DFT results

- NaLaSn2O6 in P4/mmm: PBEsol average volume per atom 13 Å³/atom
- ZnSiN2 in P21/c, biaxial ε∥ = -1.5%, (001) plane: PBE elastic strain energy 5.534 meV/atom, ⟨σ∥⟩ (tension positive) -4.925 GPa
- Sr2HfTiO6 in Amm2: SevenNet-0 (machine-learned potential) (remark: without LO-TO splitting) highest Γ-point phonon frequency 745 cm-1
- ordered PbS0.25Se0.25Te0.5 in Pmm2: PBEsol (remark: doubtful: it includes the strain energy of another functional's geometry) formation enthalpy -0.4 eV/atom
- ZrPtGe in F-43m, at 6 GPa: PBEsol (remark: without LO-TO splitting) highest Γ-point phonon frequency 228 cm-1
- Ru2NiAl3 in Pmmm, +1.5% uniaxial strain along [100]: LDA DOS within ~0.4 eV of EF 0.372 states/eV per atom
- BaSnZr2O6 in Pmm2, biaxial ε∥ = -0.5%, (001) plane: PBEsol average volume per atom 14 Å³/atom
- ordered Ca0.5Sr0.5TiO3 in Pmm2, +1.5% uniaxial deformation along [100]: rigid-ion Morse (force field) (remark: doubtful) elastic strain energy 1.497 meV/atom, uniaxial normal stress (compression negative) 2.669 GPa
- Mo3ReS8 in P-6m2, at 0.5 GPa: PBE+D3(BJ) a-axis lattice constant 3.140 Å, unit-cell edge length c 23.84 Å, mass density 5.958 g/cm³, mean nearest-neighbor separation 2.397 Å
- ordered Cd0.5Zn0.5Se in P3m1, biaxial ε∥ = +0.5%, (0001) plane: WC lowest zone-centre optic mode frequency (negative when imaginary) 29.77 cm-1
- ordered In0.5Al0.5P0.5Sb0.5 in Pmm2: LDA (remark: without LO-TO splitting) highest Γ-point phonon frequency 373 cm-1
- ordered AlAs0.5Sb0.5 in P4/mmm, at 2 GPa: PBEsol average volume per atom 20 Å³/atom
- Ge7C in R3: GFN1-xTB (tight binding) average volume per atom 20 Å³/atom
- Ga2Ge2Se2S3 in P3m1: rev-vdW-DF2 (remark: doubtful: the result may have an error that comes from the set-up or the analysis) average distance from the Ga site to its first coordination shell 2.549 Å
- ScTaAl2As2 in F222: PBEsol DOS within ~0.2 eV of EF 0.445 states/eV per atom
- Ge3Si3N8 in Cc: PBEsol electron effective mass 0.38 m_0